First-principles data

rev-vdW-DF2//r2SCAN+rVV10 predicts that the reaction [C5H9O2]* + MoO2Cl2 → Cl* + [C5H9O2]MoO2Cl* at a full inhibitor layer of pivalic acid (bound by tBuCOOH → C5H9O2* + ½ H2; 3.9 per nm²) on clean (100)-oriented TiN surface (1.78 nm² cell) (remark: not checked against measurements; from a constrained structure, not a true saddle; its electronic state is in doubt; the reference layer relaxed to a lower form) has an apparent barrier (transition state vs. separated reactants) of 3.13 eV.
rev-vdW-DF2 predicts that the reaction CH2CCH2* → CH2C* + CH2* on Si-terminated IrSi(011) (axes b < a < c) (remark: not checked against measurements) has a reaction energy relative to isolated adsorbed species, without coadsorbate interactions of 0.40 eV.
HSE06-D3(BJ)//r2SCAN+rVV10 gives the reaction C3H8(g) → CH(CH3)2* + H* (dissociative adsorption) at two neighbouring atoms of a step's edge (bare C and bare C) on otherwise hydrogen-terminated 4H-SiC(0001) surface with steps one bilayer high (2.62 nm² cell) (remark: not checked against measurements) an adsorption energy before reaction (negative if bound) of -0.33 eV and a reaction energy relative to the separated reactants of -2.33 eV.
r2SCAN+rVV10 predicts that CO adsorbed on hydroxylated β-Ga2O3(010) with 5.8 terminal OH and 5.8 bridging OH per nm² (coverage 0.73 per nm², intact) has a net QTAIM charge of the adsorbate of 0.01 e and a shift in the local vacuum level above the surface upon adsorption of -0.06 eV.
r2SCAN meta-GGA gives an O atom (of a hydroxyl; neighbours Zn at 1.97 Å (which has 4 O), In at 2.20 Å (6 O); H at 0.988 Å; 0.99 Å from the defect) at interstitial H (charge +1; as a hydroxyl; nearest metals Zn at 2.4 Å, In at 2.6 Å, Ga at 2.7 Å, In at 3.1 Å and In at 3.1 Å) in amorphous In-Ga-Zn-O (In:Ga:Zn = 3:1:1) (remark: not checked against measurements; a learned potential made the glass; without the cell's charged background, about 0.2 eV higher per unit of positive charge; with the core hole its sign may differ) an initial-state O 1s core-level shift (CLS) from the mean O binding energy in the defect-free film of -0.04 eV and an O 1s binding energy shift in the initial-state approximation, relative to the same atom without the defect of 0.18 eV.
scalar-relativistic r2SCAN gives a single gas-phase pair of neutral Ne and Hg atoms (lowest electronic state found, the interaction energy over the bare nuclei's repulsion) (remark: not checked against measurements) a screening function at an interatomic distance of 2 Å of 0.000324, a screening function at an interatomic distance of 2.2 Å of 0.000170, a screening function at an interatomic distance of 2.4 Å of 8.79e-05, a screening function at an interatomic distance of 2.6 Å of 4.33e-05, a screening function at an interatomic distance of 2.8 Å of 1.93e-05 and a screening function at an interatomic distance of 3 Å of 6.88e-06.
r2SCAN meta-GGA gives titanium interstitial at the 30° Shockley partial in Si (space group Fd-3m, no. 227) (Burgers vector 1/6⟨112⟩, line along ⟨110⟩, glide plane (111), core structure: glide set, with its core atoms paired along the line, one defect per 15.4 Å of line) (remark: this method missed its lab check) a binding energy to the dislocation in charge state +1 (positive = attractive) of 0.12 eV and a binding energy to the dislocation in charge state 0 (positive = attractive) of 0.20 eV.
DFT-LDA gives wz-GaN with a cation-site B concentration of 4.17% (stress-free, one quasi-random Ga46B2N48 cell) (remark: not checked against measurements) a thickness-mode electromechanical coupling coefficient kt² of 1.5 %.
r2SCAN meta-GGA predicts that Au_Ga in GaP (net spin 1 μB at charge -1 and 0 μB at charge -2) (remark: such values missed their lab check) has a PL band width W(0 K) for electron capture by the -1 state of 0.12 eV and a PL FWHM (0 K, hole capture, initial charge -2) of 0.12 eV.
GGA-PBEsol predicts that W4/Cu(100) (lowest form found, unreacted with the surface) (remark: the same calculation in r2SCAN+rVV10 missed its lab check) has an energy gain per atom on clustering of isolated adatoms (positive if clustering is favorable) of 2.62 eV, a reaction energy for cluster(N) → cluster(N−1) + isolated adatom, all adsorbed of 3.71 eV, an energy per atom relative to the bulk metal of 2.37 eV, a per-atom atomisation energy of the adsorbed cluster into gas-phase atoms, leaving the clean slab of 6.78 eV and an energy cost of dividing into two surface-bound clusters with 2 and 2 atoms of 3.33 eV.
HSE06 on r2SCAN geometries predicts that a Ga atom (neighbours O at 1.84, 1.90 and 1.91 Å; nearest metal Ga at 2.82 Å; 1.92 Å from the defect) with the most spin in its sphere at an O vacancy holding one H (charge 0; as H on metal; the missing O was bonded to 3 Ga; nearest metals Ga at 1.7 Å, Ga at 1.9 Å, Ga at 2.2 Å, Zn at 3.1 Å and Ga at 3.1 Å) in amorphous gallium zinc oxide with an atomic Ga:Zn ratio of 2:1 (remark: not checked against measurements; a learned potential made the glass; this method's Ga and In couplings were 30 to 70% too small in two measured radicals; the isotropic part lacks core polarization; this form is never the stable one in HSE06) has an isotropic hyperfine parameter for ⁶⁹Ga of 2484 MHz, a ⁶⁹Ga hyperfine tensor eigenvalue closest to zero of 2414 MHz, a principal ⁶⁹Ga hyperfine coupling constant of intermediate magnitude of 2414 MHz and a ⁶⁹Ga HFC tensor principal value of greatest magnitude of 2623 MHz.
rev-vdW-DF2 predicts that CH2(a) → CH(a) + H(a) on the Ir(111) facet (remark: not checked against measurements) has a reaction energy relative to isolated adsorbed species, without coadsorbate interactions of -0.74 eV.